Calculated properties

bare TiO<sub>2</sub>(110) in the rutile structure, ordered monolayer of the thiol C11H24OS (R-SH → RS* + H*, R = 11-hydroxyundecyl, H* on a surface anion) by optB88-vdW on rev-vdW-DF2 geometries (remark: this kind of calculation missed its lab check; sensitive to the slab's thickness; at one density or more, not every molecule is bonded to the surface; at one density or more, protons moved, so the layer isn't quite the equation's product) → packing density with the lowest energy per molecule (out of 2.61, 3.49 and 5.23) 3.49 molecules/nm²
adsorbate-free Rh(111) surface, ordered monolayer of the amine C8H19N (R-NH2 → RNH2*, R = octyl) by rev-vdW-DF2 (remark: this kind of calculation missed its lab check) → packing density with the lowest energy per molecule (out of 4.02, 4.6 and 5.36) 4.02 molecules/nm²
adsorbate-free Ag(111) surface, ordered monolayer of the alcohol C12H26O (R-OH → RO* + ½ H2, R = dodecyl) by rev-vdW-DF2 (remark: this kind of calculation missed its lab check) → packing density with the lowest energy per molecule (out of 3.97, 4.63 and 5.56) 3.97 molecules/nm²